Simulation summary

r²SCAN + one-dimensional multiphonon theory with HSE06 coupling predicts that an Au atom occupying a Si lattice site (AuSi) in β-silicon nitride (total magnetization (μB): 2 for q = +1, 1 for q = 0) (remark: the spin is unsure; such values missed their lab check badly, and real capture can be far faster) has a direct multiphonon hole capture cross-section at 300 K, charge state 0 of 2.7e-16 cm².